Calculated properties

alpha-Al2O3 (space group R-3c), Ca on Al's site next to interstitial Cu, charge 0, atom: Al with 6 O at 1.80 to 2.14 Å and 1 Cu at 2.17 Å, 2.2 Å from the defect by r²SCAN ΔSCF (remark: such values missed their lab check, which had only other elements) => Al 2p core-level shift relative to the perfect crystal -0.25 eV, initial-state contribution to the Al 2p core-level shift relative to the perfect crystal -0.02 eV, core-hole screening component of the aluminum 2p XPS chemical shift vs. the defect-free crystal -0.23 eV
Al2O3 on As-terminated In0.5Ga0.5As(001), Al atom (bonded to 3 O at 1.82 to 1.90 Å and 2 Al at 2.66 to 2.83 Å; 1.2 Å from the defect's centre; 3.7 Å into the amorphous Al2O3 from the interface) at an O vacancy (charge 0; 2.8 Å into the amorphous Al2O3 from the interface) in a stack by HSE06 ΔSCF (remark: atoms' shifts narrowly missed their lab check; one small model of the interface; the alloy is an ordered stand-in; the frozen core made Al's shifts 12% off in test molecules; not converged with the cell's size) => defect-induced shift in the Al 2p binding energy of the same atom -1.16 eV
amorphous Al2O3 on an amorphous SiO2 substrate, Al atom (bonded to 1 H at 1.65 Å and 3 O at 1.71 to 1.74 Å; bonded to the added H; 2.3 Å into the amorphous Al2O3 from the interface) at an O vacancy with added 2 H (charge +2; 3.0 Å into the amorphous Al2O3 from the interface) in a stack by PBEsol ΔSCF on HSE06 geometries (remark: atoms' shifts narrowly missed their lab check; one small model of the interface; the frozen core made Al's shifts 12% off in test molecules) => defect-induced shift in the Al 2p binding energy of the same atom 1.10 eV, Al 2p core-level shift in the initial-state approximation, with respect to the same atom in the absence of the defect 1.30 eV, contribution of final-state screening to the aluminum 2p XPS shift compared with the same atom without the defect -0.20 eV
Hf0.5Zr0.5O2 (orthorhombic, (100) orientation) on Al2O3 (amorphous), Al atom (bonded to 5 O at 1.82 to 2.02 Å; 2.9 Å from the defect's centre; 2.3 Å into the amorphous Al2O3 from the interface) at interstitial O (charge 0; 4.1 Å into the amorphous Al2O3 from the interface) in a stack by r²SCAN ΔSCF on HSE06 geometries (remark: atoms' shifts narrowly missed their lab check; one small model of the interface; the alloy is an ordered stand-in; a lower structure may be missing; the frozen core made Al's shifts 12% off in test molecules) => defect-induced shift in the Al 2p binding energy of the same atom -0.06 eV
TaN(001)–amorphous Al2O3–TaN(001) junction, Al atom (bonded to 3 O at 1.74 to 2.04 Å and 1 N at 1.89 Å; 2.0 Å into the amorphous Al2O3 from the electrode's outer plane) in a stack by LAK ΔSCF on r²SCAN geometries (remark: atoms' shifts narrowly missed their lab check; one small model of the interface; the stack has a lower, rebuilt form; the shift's zero is unsure by a few tenths of an eV; the frozen core made Al's shifts 12% off in test molecules) => E_B − ⟨E_B⟩ for Al 2p (average taken in amorphous Al2O3, 3–5.5 Å from the metal) -0.93 eV